At the DFT (r2SCAN) level, ordered Hf0.25Ti0.75N (space group C2/m, monoclinic) shows a minimum first-shell distance around N of 2.087 Å and a longest center-to-vertex distance in the N coordination polyhedron of 2.226 Å.